DFT results

When an In atom (bonded to 6 O; 3.18 Å from the defect) at interstitial H (charge -1; as a hydroxyl; nearest metals Ga at 2.6 Å, Zn at 2.6 Å, Zn at 2.8 Å, In at 2.9 Å and In at 3.1 Å) in InGaZnO4 with an amorphous structure is calculated with HSE06 on r²SCAN geometries (remark: such values missed their lab check, which had only other elements; a learned potential made the glass; metals trap two of the electrons, and in HSE06 such forms are almost never as stable as charge +1), the ¹¹⁵In NMR quadrupolar coupling parameter C_Q is 130 MHz.